gas-phase reaction Si2H6 → SiH3 + SiH3
functional: PBE0-D3(BJ)
Si-Si distance to the leaving ligand in the reactant: 2.338 Å
total WMBO to the leaving ligand: 1.01
inverse compliance constant of the breaking bond: 170 N/m
unrelaxed electronic dissociation energy: 324 kJ mol⁻¹